Calculated properties

| formula | space group | system | functional | energy of the lowest-lying structure found with net charge 0 and pair distance 4.87 Å, referenced to the closest pair [eV] | energy of the lowest-lying structure found with net charge 0 and pair distance 4.98 Å, referenced to the closest pair [eV] |
|---|---|---|---|---|---|
| monoclinic HfO2 | P21/c | F on O's site next to Y on Hf's site | DFT (r2SCAN) | 0.35 | 0.35 |